DFT results

crystal; space group; system; functional; remark; O 1s XPS chemical shift vs. the equivalent site in the defect-free crystal [eV]; O 1s XPS chemical shift vs. the mean of all oxygen sites in the defect-free crystal [eV]
HfZrO4; Pc; Al on Hf's site next to Sr on Hf's site, polar orthorhombic phase, Hf and Zr in alternate (001) planes, charge -3, atom: O with 1 Al at 1.82 Å, 1 Zr at 2.00 Å and 1 Sr at 2.36 Å, 1.8 Å from the defect; PBEsol ΔSCF on r²SCAN geometries; such values missed their lab check; -0.81; -1.04